First-principles data

Q: What does r2SCAN+rVV10 give for orthorhombic VCuO4 (space group Imma) (remark: doubtful: the average over energy may be far from the value at the Fermi level itself, and can even change the other way)?
A: The electronic DOS in a window of about ±0.4 eV centered on the Fermi energy is 0.166 states/eV per atom.

Q: What does PBE give for the trigonal ordered Mg0.5Zn0.5Se(11-20) surface (space group P3m1) (4.1 Å film)?
A: The E_vac − E_CBM is 3.34 eV.